According to harmonic transition-state theory on rev-vdW-DF2, the reaction cyclo[C(CHCH)CHCHCHCHCH]* + O* → cyclo[C(CHC)CHCHCHCHCH]* + OH* on Mo(111) (remark: this method missed its lab check on barriers) has a log10 of the site-normalized forward rate constant in s⁻¹ at unit coverages, 200 °C of 7.4, a log10 of the site-normalized forward rate constant in s⁻¹ at unit coverages, 300 °C of 8.5, a log10 of the site-normalized forward rate constant in s⁻¹ at unit coverages, 400 °C of 9.2 and a log10 of the reverse rate constant in s⁻¹ at 300 °C, per site at unit coverages of 9.2.